Simulation summary

crystal  symmetry  system  method  remark  result
4H-CSi  -  B replacing Si complexed with Mg replacing Si (B(Si)–Mg(Si)), 4H polytype, charge -2, C1 symmetry, local vibrational mode: the 3rd highest of 3, mostly of atoms other than the defect's B, in a phonon gap  PBEsol at r2SCAN's lattice  its lab check passed, but had no case like this  harmonic wavenumber ν̃ 646 cm⁻¹
rutile SnO2  P42/mnm  Ga on Sn's site next to interstitial H, charge 0, Cs symmetry, local vibrational mode: the highest of 4, mainly a stretch of O-H  RPBE at r2SCAN's lattice  -  harmonic wavenumber ν̃ 3266 cm⁻¹
2H-AlN  -  B replacing Al complexed with interstitial N (B(Al)–Nᵢ), charge +2, Cs symmetry, local vibrational mode: the 2nd highest of 5  RPBE at r2SCAN's lattice  -  harmonic wavenumber ν̃ 1138 cm⁻¹
hydroxylated monoclinic HfO2(-111), with 2.3 terminal OH and 2.3 bridging OH per nm²  -  band of the C-C stretch of CH3 bonded to C (mixed with the rock of CH3 bonded to C; bend of CH bonded to two C and Ru; the lower in wavenumber of 2 such; one mode per cell) at the reacting site after the step O-H* + Ru(EtCp)(dmpd) → O-Ru(EtCp)* + Hdmpd (dmpd = 2,4-dimethylpentadienyl), 1.3 nm² cell  rev-vdW-DF2  such values missed their lab check in r2SCAN+rVV10; the product may have lower forms  band position (harmonic approximation) 966 cm⁻¹
β-Si3N4(0001) with 6.0 NH2 and 6.0 NH per nm²  -  band of the bend of NH bonded to two Si (the higher in wavenumber of 2 such; 3 modes per cell) at the reacting site after the step N-H* + SiHCl3 → N-SiHCl2* + HCl, 1.5 nm² cell  DFT-PBEsol  such values missed their lab check in r2SCAN+rVV10; the product may have lower forms  intensity-weighted centroid of the harmonic frequencies 1166 cm⁻¹
α-cristobalite SiO₂(101) surface with 4.9 single silanol groups per nm²  -  band of the O-H stretch of weakly hydrogen-bonded OH bonded to Si and Zn (one mode per cell) at the reacting site before the step Zn-O-H* + Hf(NMe2)4 → Zn-O-Hf(NMe2)3* + HNMe2 (earlier: ZnMe2 binds at O-H and loses Me as CH4, then H2O replaces the grafted group's Me with OH, releasing CH4), 1.6 nm² per periodic cell  DFT-PBEsol  such values missed their lab check in r2SCAN+rVV10  band position (harmonic approximation) 3498 cm⁻¹
corundum (Al₂O₃)  -  C replacing Al complexed with C replacing O (C(Al)–C(O)), charge 0, C1 symmetry, local vibrational mode: the 2nd highest of 3  PBEsol at r2SCAN's lattice  its lab check passed, but had no case like this  harmonic wavenumber ν̃ 1088 cm⁻¹
Ru(0001) with a (2×2) O adlayer at quarter-monolayer coverage in hcp hollows  -  band of the antisymmetric C-H stretch of CH3 bonded to Ru (2 modes per cell) at the reacting site after the step Pt(MeCp)Me3 → Pt(MeCp)Me2* + Me*, 1.0 nm² per periodic cell  r2SCAN+rVV10  such values missed their lab check in r2SCAN+rVV10; the product may have lower forms  intensity-weighted centroid of the harmonic frequencies 3084 cm⁻¹; anharmonicity-corrected wavenumber (Morse model) 2952 cm⁻¹; harmonic wavenumber ν̃ of the deuterated analogue (D instead of H) 2283 cm⁻¹
H–Ge(111) (one Ge–H bond per surface Ge)  -  gain peak (mostly the rock of CH3 bonded to N; the higher in wavenumber of 2 such) in the infrared difference spectrum (after less before, reacting groups only, field normal to the surface, 20 cm-1 line width) of the step Ge-H* + Hf(NMe2)4 → Ge-Hf(NMe2)3* + HNMe2, 1.2 nm² per periodic cell  r2SCAN+rVV10  the product may have lower forms  band position (harmonic approximation) 1285 cm⁻¹
ZnTe  F-43m  Al on Zn's site next to Al on Zn's site, charge 0, Cs symmetry, local vibrational mode: the 2nd highest of 5  HSE06 at r2SCAN's lattice  -  harmonic wavenumber for a supercell of 64 lattice sites with single-k-point sampling 308 cm⁻¹
amorphous InGaZnO4 with 6.9 OH per nm²  -  band of the antisymmetric C-H stretch of CH3 bonded to N (the higher in wavenumber of 2 such; 2 modes per cell) at the reacting site before the step O-H* + O-SiMe2(NMe2)* → (O)2SiMe2* + HNMe2 (earlier: SiMe2(NMe2)2 binds at O-H and loses NMe2 as HNMe2), 1.2 nm² cell  r2SCAN+rVV10  such values missed their lab check in r2SCAN+rVV10; one small patch, and a learned potential made the glass  intensity-weighted centroid of the harmonic frequencies 3095 cm⁻¹; anharmonicity-corrected wavenumber (Morse model) 2962 cm⁻¹; harmonic wavenumber ν̃ of the deuterated analogue (D instead of H) 2292 cm⁻¹
α-quartz GeO2  P3121  Si on Ge's site, charge 0, C2 symmetry, local vibrational mode: the 8th highest of 10, in a phonon gap  DFT-r2SCAN  its lab check passed, but had no case like this  harmonic wavenumber ν̃ 397 cm⁻¹; harmonic wavenumber for ²⁸Si → ³⁰Si isotopic substitution at the Si atom of the defect 395 cm⁻¹
monoclinic O₂Zr  P2₁/c, monoclinic  Ca replacing Zr complexed with N replacing O (Ca(Zr)–N(O)), charge +1, at a 3-fold site of O, C1 symmetry, local vibrational mode: the only one, mainly a stretch of O-N  RPBE at r2SCAN's lattice  its lab check passed, but had no case like this  harmonic wavenumber ν̃ 1374 cm⁻¹
cubic InP  F-43m, cubic  O replacing P complexed with an interstitial H atom (O(P)–Hᵢ), charge +2, Cs symmetry, local vibrational mode: the 4th highest of 5, in a phonon gap  DFT-r2SCAN  its lab check passed, but had no case like this; the structure may be metastable in r2SCAN  harmonic wavenumber ν̃ 216 cm⁻¹; ω_harm (¹⁶O→¹⁸O at defect O) 207 cm⁻¹
bare Ir(111)  -  band of the skeletal bend at C bonded to three C and Pt (mixed with the skeletal bend at Ir bonded to C and 9 Ir; skeletal bend at CH bonded to two C, Ir and Pt; the highest in wavenumber of 3 such; one mode per cell) at the reacting site after the step Pt(MeCp)Me3 → C9H15Pt* + H* (Pt(MeCp)Me3 dissociates at a C-H bond of the ring's methyl), 1.0 nm² cell  DFT-PBEsol  such values missed their lab check in r2SCAN+rVV10; the product may have lower forms  band position (harmonic approximation) 623 cm⁻¹
otherwise hydrogen-terminated Si(110) surface  -  band of the Ge-Si stretch of SiH2 bonded to Cl and Ge (one mode per cell) at the reacting site before the step SiH2Cl* → SiH* + HCl(g) (at two bonded surface atoms (Ge-SiH2Cl and Ge-H)), 1.3 nm² per periodic cell  r2SCAN+rVV10  less sure, as it couples to atoms that were held  band position (harmonic approximation) 338 cm⁻¹; harmonic wavenumber ν̃ of the deuterated analogue (D instead of H) 326 cm⁻¹